Calculated properties

According to r²SCAN, an O atom (bonded to 3 In and 1 Zn; 3.84 Å from the defect) at interstitial H (charge -1; as H on metal; nearest metals In at 1.8 Å, In at 1.9 Å, In at 2.1 Å, Zn at 3.1 Å and In at 3.4 Å) in amorphous In-Zn-O with In:Zn = 5:1 (remark: such values missed their lab check; a learned potential made the glass; the structure isn't a minimum in HSE06; usually not the lowest form at this charge; the sign means little, as η is near 1) has an electric quadrupole coupling constant C_Q of the O-17 nucleus of -1.89 MHz and an electric-field-gradient (EFG) asymmetry η of 0.91.

According to r2SCAN on r2SCAN+rVV10 geometries, a C atom (in C8H22N2Si; bonded to 3 H and C; C-C 1.52 Å; one of 5 alike) of reacted SiH2(NHtBu)2 (turned into C8H23N2Si (with H from the slab, on Ru)) on Ru(0001) surface with a monolayer of hydrogen adsorbed at fcc hollow sites (surface coverage 0.63 nm⁻²) (remark: other products may be lower; the hole is probably overscreened in this small cell) has a Bader charge on core-ionised C, counting the hole's positive charge of -1.12 e and a core-hole-induced increase in the adsorbate's Bader electron count (overestimates CT) of 0.34.

According to DLPNO-CCSD(T)/CBS//B3LYP-D4 plus ωB97M-V/SMD solvation, the aqueous oxidation of the Si-H bond of SiH(OH)2-H by H2O2 (3 further explicit waters, etchant at 1 mol/L, a second alternative to the lowest path found, multistep oxidation) (remark: this method missed its lab check) has a ΔG‡ at 25 °C (maximum rise in G from the reactants or any prior minimum) of 125.6 kJ mol⁻¹.

According to r2SCAN+rVV10//rev-vdW-DF2, the reaction MoF5* → MoF4* + F* on Si-terminated Mo3Si(110) precovered with 7.4 Cl per nm² (1.35 nm² cell) (remark: the same calculation in rev-vdW-DF2 missed its lab check on clean surfaces' barriers; the saddle has no imaginary mode on a rigid slab; the layer rearranges into a higher form than its reference, and a lower one may exist) has an E_TS(covered) − E_TS(clean), both relative to the gas phase of 1.99 eV.

At the r²SCAN level, GaP (space group F-43m) doped with 7.7×10²⁰ cm⁻³ In occupying 3.12% of the Ga sublattice (periodically doped with neutral impurities, r2SCAN cell parameters from before doping) (remark: not checked against measurements) shows a mean Δa/a_0 (free cell) of 0.263 %, a relative change in lattice parameter per unit dopant concentration of 3.41 Å³ and a computed ΔE_g from dopant-induced strain only of 0.013 eV.

At the r²SCAN level, Sb-substituted 4H-SiC (P63mc, dopant concentration 3.8×10²⁰ cm⁻³, 0.781% of C positions) (neutral impurity under periodic boundary conditions, hexagonal-layer site surrounded by 4 Si, site-symmetry group 3m, cell held at the undoped r2SCAN lattice, without spin-orbit coupling) (remark: not checked against measurements; another form is close in energy, and other methods may prefer it; the valence band edge is ill-defined) shows a computed average position of the impurity-derived gap band with respect to the valence band top of 0.16 eV, a computed lower edge of the in-gap impurity band relative to the VBM of 0.00 eV, a computed upper limit of the impurity-induced band of gap states above the valence band maximum (VBM) of 0.27 eV, an occupied fraction of the impurity-derived gap states of 100 %, a projection of the in-gap impurity band onto the Sb atom of 25 % and a combined contribution of the sites adjacent to the Sb dopant to the in-gap defect band of 9 %.

According to r²SCAN, an excess Ag atom dissolved in methylated organosilicate (SiCOH), one –CH3 per Si (ensemble mean over amorphous models, lowest-energy site in each) (remark: not checked against measurements; the glass is a bond-switching model) has a (0/+) charge transition level above the VBM of 3.38 eV and a (−/0) charge transition level above the VBM of 4.25 eV.

According to r²SCAN, a Ga atom (bonded to 5 O; 3.56 Å from the defect) at an O vacancy (charge 0; the missing O was bonded to 1 In and 2 Ga; nearest metals Ga at 1.5 Å, In at 1.9 Å, Ga at 2.4 Å, In at 3.2 Å and Ga at 3.6 Å) in amorphous In-Ga-O with In:Ga = 1:2 (remark: such values missed their lab check; a learned potential made the glass) has a ⁷¹Ga quadrupole coupling constant (C_Q) of -12.2 MHz and an electric-field-gradient (EFG) asymmetry η of 0.81.